First-principles data

When Sc3Zn4Si2 (P-62m) is calculated with LDA, the average volume per atom is 15.5 A^3/atom.